First-principles data

compound, space group, method, reflectance (450 nm) [%], reflectance (550 nm) [%], reflectance (633 nm) [%], reflectance (650 nm) [%]
ordered In0.5Ga1.5Sn, Cmmm, r²SCAN, 89, 88, 88, 88
NbV2Fe3, P4/mmm, r²SCAN, 52, 49, 54, 56
Y3Ni4Zn2, C2/m, r²SCAN, 55, 56, 57, 57
AgSeF6, Fm-3m, r²SCAN, 0.0, 41, 82, 74
YAu2, I4/mmm, r²SCAN, 43, 57, 54, 55
Zn8Al, I4/mmm, r²SCAN, 74, 90, 96, 96
Tb2ReC2, Pnma, r²SCAN, 43, 41, 42, 43
SrAg5Ga7, Imm2, r²SCAN, 69, 71, 72, 73
VMn4Al3, P4/mmm, r²SCAN, 51, 49, 50, 51
Ni4CuAl3, P4/mmm, r²SCAN, 44, 52, 58, 59
WRuB, C2/m, r²SCAN, 56, 57, 53, 53
Sr3CoMn2O9, C2/m, r²SCAN+U, 28, 37, 35, 33
Sc4P3, R-3m, r²SCAN, 39, 33, 33, 43
SrPtAs, I4_1md, r²SCAN, 34, 43, 44, 46
Mg2In3Sn4, C2/m, r²SCAN, 76, 75, 74, 74
Hf2O, Pnnm, r²SCAN, 40, 43, 45, 45
ErCo4B, P6/mmm, r²SCAN, 53, 58, 62, 62
Y2NiRh2, Immm, r²SCAN, 54, 57, 55, 55
PdN2Se, Cmcm, r²SCAN+rVV10, 24, 24, 33, 33
Hf5Ge2Si2, Cmce, r²SCAN, 45, 47, 48, 49
La2Rh5C3, P4/mbm, r²SCAN, 46, 48, 53, 54
Y10Sn3Sb3, P-62m, r²SCAN, 43, 40, 47, 47
AgAu15In4, P4/mmm, r²SCAN, 60, 70, 78, 79
TaIr2Zn, I4/mmm, r²SCAN, 50, 50, 49, 49
Pd5Au7, C2/m, r²SCAN, 54, 59, 62, 63
Nb6WSn, Pm-3, r²SCAN, 59, 60, 62, 63
Sc6Ni16Al7, Fm-3m, r²SCAN, 50, 54, 60, 61
AgGe5Te6, C2/m, r²SCAN+rVV10, 75, 72, 70, 70
SrPd3Pt2, P6/mmm, r²SCAN, 59, 64, 61, 63
bcc gold, -, r²SCAN, 51, 72, 85, 87
Pd2RhTe6, C2/m, r²SCAN+rVV10, 56, 55, 54, 54
ordered Ba2.5Ca0.5Mg2, P4/mmm, r²SCAN, 50, 53, 48, 47